Computed values

crystal, symmetry, case, theory, remark, electronic density of states near the Fermi level (within about 0.4 eV) [states/eV per atom]
AlB2-type VB₂, -, -, DFT-PBEsol, -, 0.399
ZrMo₂ Laves phase, -, "Mn_Mo center, 1 of 16 replaced", DFT-PBEsol, -, 0.669
cubic ReO₃, -, "W_Re center, 1 of 8 replaced", DFT-r2SCAN, -, 0.239
MnCoAlSi, F-43m, "As substituting for Si, 1 in 8", DFT-PBEsol, doubtful, 0.607
Hf2CSn MAX phase, P63/mmc, "N substituting for C, 12.5% N", DFT-PBEsol, -, 0.345
rock-salt HfN, Fm-3m, "C substituting for N, 1 in 16", DFT-r2SCAN, -, 0.285
marcasite FeTe2, Pnnm, "As substituting for Te, 1 in 16", DFT-r2SCAN, -, 0.309
CoNi3Si2, Pmc21, "As substituting for Si (next to 4 Co and 6 Ni), 1 in 8", DFT-r2SCAN, -, 0.452